Simulation summary

Crystal; Space group; Method; Bulk modulus [GPa]; experiment
Sc2HfTaRu4; P4/mmm; DFT (PBEsol); 204; -
Y4BiTe3; Pm-3m; DFT (PBEsol); 67; -
ZnB4N4; P-6m2; r2SCAN+rVV10; 124; -
GeTe; P63mc; r2SCAN+rVV10; 29; GeTe (R3m): bulk modulus 49.9 GPa
YFeO3; R3c; r2SCAN+U; 152; -
Y2Cu2O5; Pnma; r2SCAN+U; 117; -
Mg3AlB6O; R3m; DFT (r2SCAN); 167; -
CsAuSi; P63/mmc; DFT (r2SCAN); 23; -